Computed values

Compound & Method & Remark & Ideal work of separation (unrelaxed) [J/m2] & Equilibrium interlayer distance deq [Å] & WF of the contact [eV] & Vacuum level shift on adding the 2D layer [eV] \\
\hline
niobium (110)–1L-GaS interface & r2SCAN+rVV10 & the sheet didn't stay whole & 5.616 & 1.797 & 4.700 & 0.410 \\
monolayer MoTe2 on Nb(110) & r2SCAN+rVV10 & - & 1.533 & 2.61 & 4.669 & -0.408 \\